DFT results

Calculations on BeGePAs [I212121] with PBEsol yield an average volume per atom of 18.4 Å3/atom.